PBEsol + harmonic transition-state theory on rescaled r2SCAN geometries and vibrations run on molybdenum disilicide [I4/mmm, tetragonal], migration of the F interstitial, along the fastest axis, which lies in the (001) plane, F2 pressure of 1 bar, dilute-solution approximation, ignoring compound phases (remark: not checked against measurements) finished: log10 of the permeability in atoms/(m s) (100 °C) = -21.3, log10 of the permeability in atoms/(m s) (400 °C) = -3.7, log10 of the permeability in atoms/(m s) (800 °C) = 4.6
binary-encounter-Bethe (BEB) theory on G0W0 levels//ωB97X-D3(BJ) run on gaseous GaMe(OEt), name: ethoxo(methyl)gallium (remark: not checked against measurements) finished: total electron-impact ionization cross section at 50 eV = 13.5 Å², total electron-impact ionization cross section at 70 eV = 14.4 Å², total electron-impact ionization cross section at 100 eV = 14.1 Å², total electron-impact ionization cross section at 200 eV = 11.5 Å², total electron-impact ionization cross section at 500 eV = 7.02 Å², total electron-impact ionization cross section at 1000 eV = 4.37 Å²
DFT-r2SCAN run on β-gallium oxide, complex of a substitutional Be impurity at the Ga site and a substitutional Cl impurity at the O site, lowest formation energy configuration for each q (remark: not checked against measurements) finished: lowest principal value of the elastic dipole (positive if it expands the crystal) (charge 0) = -1.4 eV, middle principal value of the elastic dipole (positive if it expands the crystal) (charge 0) = -1.1 eV, highest principal value of the elastic dipole (positive if it expands the crystal) (charge 0) = 8.3 eV
PW6B95-D3(BJ)//ωB97X-D3(BJ) run on gas-phase formation of SiClF2CH3 and CH4 from SiClF(CH3)2 and HF by protonolysis (remark: the same calculation in ωB97M-V missed its lab check on activation energies) finished: activation enthalpy at 298 K (from separated reactants, singlet path) = 136.1 kJ/mol
LAK on r2SCAN geometries run on amorphous mixed oxide of indium, gallium and zinc in the atomic proportions 1:3:6, O atom (bonded to 2 In and 2 Zn; 3.70 Å from the defect) at an O vacancy holding one H (charge -1; as H on metal; the missing O was bonded to 1 In, 1 Ga and 2 Zn; nearest metals Zn at 1.5 Å, Ga at 1.7 Å, Zn at 2.0 Å, In at 2.6 Å and Ga at 3.5 Å) (remark: such values missed their lab check; a learned potential made the glass; metals trap two of the electrons, and in HSE06 such forms are almost never as stable as charge +1) finished: quadrupole coupling C_Q of ¹⁷O = -2.13 MHz
ωB97M-V/SMD//B3LYP-D4 run on aqueous cleavage of the Zn-O bond of Zn(OH)(H2O)2-OZn(OH)(H2O)2 (a cluster model of an oxide of In, Ga, Zn or Sn, such as IGZO or ITO) by oxalic acid, plus 3 explicit H2O, etchant conc. 1 M, route beginning with attachment of the incoming group to the metal (remark: this method missed its lab check; no saddle was found, so a constrained structure stands in for it; includes the metal's uptake of water; the metal may hold too few waters; forms with a further bridge, which can be much lower, were left out) finished: Gibbs energy of the second transition state relative to the separated reactants (Zn-O forms, 25 °C) = -85.1 kJ/mol
RPBE//r2SCAN+rVV10 run on rearranged, initially bare monoclinic ZrO2(001) surface in which 2.8 O atoms per nm² have each been replaced by 2 Cl, 1.07 nm² surface cell (remark: a rebuilt layer, which a real surface needn't reach) finished: shift of the vacuum level from the unmodified surface (against the potential deep in the slab) = 0.35 eV
LAK on r2SCAN geometries run on amorphous InGaZnO4 of low density (5.53 g/cm³), In atom (bonded to 6 O; to 5 O without the defect; 2.77 Å from the defect) at interstitial H (charge +1; as a hydroxyl; nearest metals In at 2.7 Å, In at 2.8 Å, In at 3.0 Å, Ga at 3.2 Å and Ga at 3.3 Å) (remark: such values missed their lab check, which had only other elements; a learned potential made the glass; includes a lasting rearrangement of the glass) finished: quadrupole coupling C_Q of ¹¹⁵In = -194 MHz
HSE06//r2SCAN+rVV10 run on initially bare amorphous Al2O3, after replacing 5.4 O per nm² by 2 Br each, reaction O(surface) + 2 HBr(g) → 2 Br(surface) + H2O(g), 1.11 nm² cell (remark: not checked against measurements; a rebuilt layer, which a real surface needn't reach; one patch of a glass that a learned potential made; the slab may be too thin) finished: mean reaction energy (from zero up to this coverage) = -0.55 eV, mean reaction energy (from 2.7 per nm² up to this coverage) = 0.09 eV
HSE06 on r2SCAN geometries run on a-InGaO (In:Ga = 3:1), O atom (bonded to 3 In and 1 Ga; 2.70 Å from the defect) at an O vacancy holding two H (charge +2; as one H on metal and a hydroxyl; the missing O was bonded to 3 In and 1 Ga; nearest metals Ga at 2.0 Å, In at 2.1 Å, In at 2.2 Å, In at 2.4 Å and In at 3.6 Å) (remark: such values missed their lab check; a learned potential made the glass) finished: quadrupole coupling C_Q of ¹⁷O = -2.20 MHz
DD-PBE0 on HSE06 geometries run on α-quartz germanium dioxide [P3_121, trigonal], complex of a substitutional F impurity at the O site and a substitutional Y impurity at the Ge site, charge +1, spin 1/2, about C1 symmetry, nucleus: Y with 5 O at 2.00 to 2.76 Å and 1 F at 2.19 Å, part of the defect, 2.63 Å from the atom with the most spin finished: net spin on the atom (in its Voronoi cell) = -0.005 electrons
DFT-r2SCAN run on ZrSi2 [Cmcm], B trapped at a vacancy of Zr, B next to 3 Si and 1 Zr, host Si displaced off the lattice sites finished: shortest B-Si distance = 2.07 Å, shortest B-Zr distance = 2.69 Å, distance of B from the nearest ideal Si site (a vacated one) = 0.31 Å, distance of B from the nearest vacated Zr site = 2.9 Å